With DFT (r2SCAN), we obtain for Th2Zr4H13 in Imm2 a formation enthalpy of -0.57 eV/atom.